Computed values

crystal; system; functional; remark; out-of-plane electric field in the film (negative when opposite to the polarization) [MV/cm]
orthorhombic (Pca2_1) Hf₀.₅Zr₀.₅O₂(001) ferroelectric capacitor with N-terminated TiN(111) electrodes at zero bias; 8 cation planes thick, ordered alloy, rock-salt TiN strained to fit the film, abrupt single-domain model, polarization counted from cubic fluorite, with 1 O removed for each outermost cation at its top interface, polarized away from the top interface; r2SCAN+rVV10; not checked against measurements; 12.4
short-circuited TiN(111)/Al₀.₆₇Sc₀.₃₃N(0001)/TiN(111) capacitor with a wurtzite film and Ti-terminated electrodes; 8 cation planes thick, ordered alloy with zigzag chains of the rarer cation, rock-salt TiN strained to fit the film, single domain, with Mg in place of all the outermost cations at its top interface, polarized toward the top interface; r2SCAN+rVV10; "not checked against measurements; the electrode is strained by up to 5.6%; an interface reacted"; 4.0
shorted MFM stack of RuAl(110)/o-Hf₀.₅Zr₀.₅O₂(001) (Pca21)/RuAl(110); 8 cation planes thick, ordered alloy, CsCl-type RuAl strained to fit the film, abrupt single-domain model, polarization counted from cubic fluorite, with 1 O removed for each outermost cation at its top interface, polarized away from the top interface; TASK on r2SCAN+rVV10 geometries; not checked against measurements; 1.6